{"compound": "Sn4Ge6SiC", "space_group": "Cm", "method": "PET-MAD-S 1.6 (machine-learned potential)", "atomic volume [Å3/atom]": 24.0}
{"compound": "monoclinic S6Se2SnWZr2", "space_group": "Cm", "method": "rev-vdW-DF2", "atomic volume [Å3/atom]": 22.5}
{"compound": "Pt4SeS3O16", "space_group": "Imm2", "method": "PBEsol", "remark": "doubtful: the cell isn't fully relaxed", "atomic volume [Å3/atom]": 11.6}
{"compound": "CaZnTa2N2O4", "space_group": "I-42m", "method": "r2SCAN", "atomic volume [Å3/atom]": 11.8}